Simulation summary

crystal  case  method  remark  result
amorphous HfO2 film surface with an areal OH density of 6.7/nm²  reaction [C6H6N]* + Hf(OiPr)4 → OiPr* + [C6H6N]Hf(OiPr)3 (Hf(OiPr)4 = tetraisopropoxohafnium) at a full inhibitor layer of aniline (bound by aniline + OH* → C6H6N* + H2O; 4.2 per nm²), less one molecule per cell,, supercell area 1.19 nm², p_gas = 10 Pa  transition-state theory on optB88-vdW//r2SCAN+rVV10  not checked against measurements; crowded by its periodic images; from a constrained structure, not a true saddle; one patch of a glass that a learned potential made; with estimated vibrations  activation energy for reaction out of the adsorbed state from the Arrhenius equation at 250 °C 0.58 eV; log10 of the rate constant from the adsorbed state in s⁻¹ at 250 °C 3.6
bare TiN(100)  bis(cyclopentadienyl)cobalt adsorbed, 1.16 nm² cell, gas at 10 Pa  transition-state theory on r2SCAN+rVV10  not checked against measurements  log10 of the equilibrium fractional coverage by the intact molecule at 250 °C, ignoring reactions -4.1
methylated a-SiO2 (SiOCH model) with 2.8 Si-CH3 and 1.4 OH per nm²  dicobalt hexacarbonyl tert-butylacetylene adsorbed on a full inhibitor layer of (dimethylamino)trimethylsilane (bound by SiMe3(NMe2) + H* → SiC3H9* + C2H7N; 0.7 per nm²), A = 1.45 nm² per cell  transition-state theory on rev-vdW-DF2//r2SCAN+rVV10  not checked against measurements; one patch of a glass that a learned potential made; the slab may have a lower form; with estimated vibrations  log10 of the molecular desorption rate constant in s⁻¹ at 150 °C 12.6
clean (110) surface of tungsten  bis(acetylacetonato)dioxomolybdenum adsorbed on a full inhibitor layer of (dimethylamino)trimethylsilane (bound by SiMe3(NMe2) → SiC5H14N* + ½ H2; 2.0 per nm²), supercell area 1.48 nm², p_gas = 10 Pa  transition-state theory on r2SCAN+rVV10  not checked against measurements; the inhibitors move aside, over an unknown barrier; with estimated vibrations  log10 of the equilibrium fractional coverage by the intact molecule at 250 °C, ignoring reactions 0.0